DFT results

Compound, Method, Remark, Reaction enthalpy at 298 K [kJ/mol], "ΔG (298 K, 1 bar) [kJ/mol]", "ΔG (500 K, 1 bar) [kJ/mol]", "ΔG (700 K, 1 bar) [kJ/mol]"
gas-phase reaction ZnBr2 + HF → ZnFBr + HBr, ωB97M-V//PBE0-D3(BJ), not checked against measurements, 73.2, 70, 67, 64